DFT results

Formula & Symmetry & Method & Result \\
\hline
orthorhombic Cs2PdBr3Cl & No. 38 & DFT-r2SCAN & formation energy -1.54 eV/atom \\
rhombohedral sodium zinc oxide Na2ZnO2 & No. 166 & DFT-PBEsol & lowest optical phonon at the zone centre (negative if imaginary) 97.90 cm⁻¹ \\